[vdW-DF2] Au2Ag12In5, (100)-oriented slab, thickness t ≈ 13 Å (ordered-cell indices): work function = 4.51 eV
[LDA] Ti2Co2NiSi4(11-20) (P-3m1), 7.6 Å thin film: work function = 4.36 eV
[r2SCAN] Sc2InSe(11-20) (P63/mmc), 7.3 Å thin film: work function = 3.09 eV
[r2SCAN] Ti5In4Al(110) (P4/mmm), 8.3 Å thin film: work function = 4.14 eV